Simulation summary

HfGe2 [Cmcm] by r²SCAN → temperature derivative of thermal pressure in the a direction at room temperature 4.1 MPa/K, compressive thermal stress along b per unit temperature rise in a fixed cell at room temperature 3.0 MPa/K, thermal pressure coefficient along the c axis at room temperature 4.2 MPa/K